According to HSE12, Nb3Mo2Co (space group P4/mmm) has a calculated energy band gap of 0.00 eV.
At the HSE06 level, CdPtAgAu5 (space group Immm) shows a calculated energy band gap of 0.00 eV.
According to GW (G0W0@PBEsol), TiSiC2 (space group P-4m2, tetragonal) (ε_[001] = +1%, uniaxial) has a calculated energy band gap of 0.76 eV.
According to HSE06, RhNiMg4 (space group Cmmm, orthorhombic) (-3% (010) biaxial strain) has a calculated energy band gap of 0.00 eV.